Na2Ru2O7 (C2/m) by r2SCAN meta-GGA -> nearest neighbours (Ru–O) 1.74 Å, nearest neighbours (Na–O) 2.30 Å
Ba2AgAu6Bi (C2/m) by r2SCAN meta-GGA -> nearest neighbours (Ag–Au) 2.73 Å, nearest neighbours (Au–Au) 2.75 Å, nearest neighbours (Au–Bi) 2.94 Å, nearest neighbours (Ba–Au) 3.44 Å
Cd2ZrSnO6 (R3) by r2SCAN meta-GGA -> nearest neighbours (Sn–O) 2.05 Å, nearest neighbours (Zr–O) 2.07 Å, nearest neighbours (Cd–O) 2.22 Å
(H3O)BePO4 (Pna21) by r2SCAN meta-GGA -> nearest neighbours (H–O) 0.99 Å, nearest neighbours (P–O) 1.49 Å, nearest neighbours (Be–O) 1.58 Å
CsTl2Bi (Pmmn) by r2SCAN+rVV10 -> nearest neighbours (Tl–Bi) 3.20 Å, nearest neighbours (Cs–Tl) 3.84 Å
ZrIr2 (Fd-3m) by r2SCAN meta-GGA -> nearest neighbours (Ir–Ir) 2.61 Å, nearest neighbours (Zr–Ir) 3.06 Å
Ti2V2Ru (I4/mmm) by r2SCAN meta-GGA -> nearest neighbours (V–V) 2.63 Å, nearest neighbours (Ti–Ru) 2.66 Å
YPdAs2 (I4/mmm) by r2SCAN meta-GGA -> nearest neighbours (Pd–As) 2.55 Å, nearest neighbours (As–As) 2.87 Å, nearest neighbours (Y–As) 2.99 Å
YRh6Ge3Si (P-6m2) by r2SCAN meta-GGA -> nearest neighbours (Rh–Si) 2.43 Å, nearest neighbours (Rh–Ge) 2.45 Å, nearest neighbours (Y–Ge) 3.08 Å
Ba6PdAg5 (Cmmm) by r2SCAN meta-GGA -> nearest neighbours (Ba–Pd) 3.41 Å, nearest neighbours (Ba–Ag) 3.45 Å
KAcTeSe (R3m) by r2SCAN+rVV10 -> nearest neighbours (Ac–Se) 3.14 Å, nearest neighbours (Ac–Te) 3.32 Å, nearest neighbours (K–Se) 3.43 Å
NiRh2Cu (P4mm) by r2SCAN meta-GGA -> nearest neighbours (Ni–Cu) 2.48 Å, nearest neighbours (Ni–Rh) 2.56 Å, nearest neighbours (Rh–Cu) 2.62 Å
KBa2CrCl8 (P-1) by r2SCAN+U+rVV10 -> nearest neighbours (Cr–Cl) 2.34 Å, nearest neighbours (Ba–Cl) 2.97 Å, nearest neighbours (K–Cl) 3.04 Å
V6Cr5Ru (Immm) by r2SCAN meta-GGA -> nearest neighbours (V–Cr) 2.52 Å, nearest neighbours (V–Ru) 2.57 Å
Rb2Cu2NpTe4 (C2/m) by r2SCAN+rVV10 -> nearest neighbours (Cu–Te) 2.62 Å, nearest neighbours (Np–Te) 3.04 Å, nearest neighbours (Rb–Te) 3.59 Å
Li4Mn3HfS8 (R-3m) by r2SCAN meta-GGA -> nearest neighbours (Mn–S) 2.46 Å, nearest neighbours (Hf–S) 2.53 Å, nearest neighbours (Li–S) 2.61 Å
TlFeMo2O8 (Pnma) by r2SCAN+U -> nearest neighbours (Mo–O) 1.72 Å, nearest neighbours (Fe–O) 1.98 Å, nearest neighbours (Tl–O) 2.67 Å
antiperovskite Mn4N (Pm-3m) by r2SCAN meta-GGA -> nearest neighbours (Mn–N) 1.99 Å, nearest neighbours (Mn–Mn) 2.81 Å
Li2UPuF8 (I-4) by r2SCAN+U -> nearest neighbours (Li–F) 1.90 Å, nearest neighbours (Pu–F) 2.37 Å, nearest neighbours (U–F) 2.39 Å
LaYMn2Si2C (Cm) by r2SCAN meta-GGA -> nearest neighbours (Mn–C) 1.91 Å, nearest neighbours (Mn–Si) 2.46 Å, nearest neighbours (Y–C) 2.58 Å, nearest neighbours (La–C) 2.72 Å
Y2Cu12Al5 (R-3m) by r2SCAN meta-GGA -> nearest neighbours (Cu–Al) 2.48 Å, nearest neighbours (Al–Al) 2.51 Å, nearest neighbours (Y–Cu) 3.04 Å
Mg7Ag5In (Imm2) by r2SCAN meta-GGA -> nearest neighbours (Mg–Ag) 2.71 Å, nearest neighbours (Mg–In) 3.02 Å
SrZrPt2Ga2 (P-3m1) by r2SCAN meta-GGA -> nearest neighbours (Pt–Ga) 2.56 Å, nearest neighbours (Zr–Pt) 2.90 Å, nearest neighbours (Sr–Ga) 3.40 Å
Tl2CuNiF6 (P4/mmm) by r2SCAN+U -> nearest neighbours (Cu–F) 2.00 Å, nearest neighbours (Ni–F) 2.00 Å, nearest neighbours (Tl–F) 2.84 Å